Calculations on ULiO3 (space group R3c, #161) with GGA-PBEsol yield a largest spin moment on one atom of 0.846 μB. With r2SCAN+SOC, we obtain for MnLaSbO6 (space group P312, #149) a largest spin moment on one atom of 2.801 μB and a largest orbital moment on one atom, in size of 0.018 μB. With GGA-PBEsol, we obtain for ReTl2Cl6(111) surface (space group Fm-3m, #225) (film thickness 22.5 Å) (remark: not the ground state) a largest spin moment on one atom of 1.872 μB. With BLYP, we obtain for MnY2S4 (space group I41/amd, #141) a largest spin moment on one atom of 4.265 μB. With HSE, we obtain for the point defect S_Br (next to 6 K) in K2CsBr3 (space group P-3m1, #164) (1 of 12 replaced) (remark: doubtful) a largest spin moment on one atom of 0.873 μB. With LDA+U, we obtain for the (110) surface of CaV3O8 (space group C2/m) (14.0 Å film) a largest spin moment on one atom of 0.979 μB. With GGA-PBEsol, we obtain for ULi2Br6(110) surface (space group C2/m, #12) (film thickness 11.4 Å) a largest spin moment on one atom of 1.911 μB. With LDA, we obtain for ReSrF6 (space group Fm-3m, #225) a largest spin moment on one atom of 2.194 μB. Calculations on a slab model of the (10-10) surface of PdZr6Se2 (~13 Å thick, indexed on the ordered crystal's axes, outermost Zr replaced by Ti) with HISS yield a largest spin moment on one atom of 1.538 μB. With r2SCAN+rVV10, we obtain for the (11-20) surface of SrFeO6I (space group P312) (7.8 Å film) (remark: not the ground state) a largest spin moment on one atom of 2.866 μB. With r²SCAN, we obtain for the neutral point defect v_Mg (site 1 of 2) in Zn4CdMg2O7 (space group Cm, #8) (28-site supercell) a largest spin moment on one atom of 0.442 μB. Calculations on Cr2ZrBa3O9 (space group P-3m1, #164) with HISS yield a largest spin moment on one atom of 1.825 μB. With r²SCAN, we obtain for V4SrO10 (space group P-1, #2) a largest spin moment on one atom of 0.620 μB. Calculations on the neutral point defect v_H in HCoO2 (space group R-3m, #166) (64-site supercell) with GGA-PBEsol (remark: doubtful: the cell's symmetry or starting geometry may have kept it from a lower structure) yield a largest spin moment on one atom of 0.097 μB. Calculations on Cs4CrSe2S2 (space group C2) with r²SCAN yield a largest spin moment on one atom of 2.159 μB and an energy of mixing from Cs4CrSe4 and Cs4CrS4 in the I-42m structure of -0.067 meV/atom. Calculations on Cr substituting for Ta in HfZrTaS6 (space group P3m1) (1 in 4) with HSE03 yield a largest spin moment on one atom of 2.999 μB. With r2SCAN+rVV10, we obtain for the point defect W_La (site 1 of 2) in C-type La2O3 (1 of 16 replaced) (remark: doubtful: differences from other cells or methods may come from unequal k-meshes, smearings or other settings) a largest spin moment on one atom of 1.698 μB. With LDA, we obtain for V4MgS8(001) surface (space group F-43m, #216) (film thickness 9.7 Å) a largest spin moment on one atom of 1.610 μB. With WC, we obtain for rhombohedral BiFeO3 (space group R3c) a largest spin moment on one atom of 3.596 μB. Measurements on it find an ordered moment of 3.75 μB (R3c, for Fe). With PBE0, we obtain for VTiO4 (space group Pca21, #29) a largest spin moment on one atom of 0.831 μB. Calculations on TaNiO4 (space group I41md, #109) with GGA-PBEsol yield a largest spin moment on one atom of 0.790 μB. Calculations on NbVO4(100) surface (space group P-421m, #113) (film thickness 9.4 Å) with vdW-DF yield a largest spin moment on one atom of 1.811 μB. With HSE, we obtain for ZnNi4O5(100) surface (space group C2/m, #12) (film thickness 8.5 Å) (remark: not the ground state) a largest spin moment on one atom of 1.503 μB. Calculations on TbSeO3Cl(010) surface (space group Pnma, #62) (film thickness 7.0 Å) with r²SCAN yield a largest spin moment on one atom of 5.865 μB. Calculations on fergusonite NbGdO4(010) surface (film thickness 5.5 Å) with HISS yield a largest spin moment on one atom of 6.906 μB. With GGA-PBEsol, we obtain for MnSrTeO6(11-20) surface (space group P312, #149) (film thickness 5.1 Å) a largest spin moment on one atom of 2.166 μB. Calculations on the neutral point defect Ni_Fe in NiFeSr2O6 (space group Fm-3m, #225) (40-site supercell) with HSEsol yield a largest spin moment on one atom of 3.297 μB. With HISS, we obtain for EuLi2GeS4(100) surface (space group I-42m, #121) (film thickness 13.0 Å) a largest spin moment on one atom of 6.943 μB. With HISS, we obtain for rutile MoO2(110) surface (space group P42/mnm, #136) (film thickness 13.1 Å) a largest spin moment on one atom of 1.536 μB. Calculations on MnBa2As2O8 (space group P-1, #2) with r²SCAN yield a largest spin moment on one atom of 4.303 μB. With r²SCAN, we obtain for CoSnMgF6(11-20) surface (space group P312, #149) (film thickness 5.3 Å) a largest spin moment on one atom of 2.606 μB. Calculations on GdKTe2 (space group R-3m, #166) with TASK yield a largest spin moment on one atom of 6.786 μB.